r2SCAN+rVV10 gives the reaction Ga (adatom) + Si (top layer) → Ga (top layer) + Si (adatom) (an adatom's exchange into the top layer) on clean Si(001)-(2×1) under +1.5% biaxial strain (2.44 nm² surface cell) (remark: a bare dimer is flat rather than buckled in some state; on this stretched face a flat dimer may be lower) a zero-point vibrational energy (ZPVE) correction to the reaction energy of 0.00 eV. r2SCAN+rVV10 gives the reaction H2O(g) → OH* + H* (dissociative adsorption; OH goes to the Ga atom and H to the N atom) at two bonded surface atoms (bare Ga and bare N) on clean GaN(10-10) (1.32 nm² cell) a zero-point correction to ΔE_rxn, from the separated reactants to the product of 0.11 eV.